HSE06+D3(BJ) gives a single nitrogen vacancy close to the hBN/1L WSe2 heterointerface (5.1 Å into the h-BN from interface 1, at a site bonded to 3 B) (remark: one site in one model; shallow levels aren't counted; includes a wider rearrangement of the stack) a q_stable at EF = EV(monolayer WSe2) of 1 e and a ground-state defect charge q with εF at the monolayer WSe2 conduction-band minimum of 0.00 e.

HISS predicts that H_i near the a-Al2O3/1L-WSe2 interface (at a depth of 0.4 Å inside the single-layer WSe2 measured from interface 2, with 1 O bond(s) in the +1 charge state and 2 Al bond(s) in the -1 charge state) (remark: one site in one model; shallow levels aren't counted; its depth differs with its charge) has a q_stable at EF = EV(monolayer WSe2) of 1 e and a ground-state defect charge q with εF at the monolayer WSe2 conduction-band minimum of -1 e.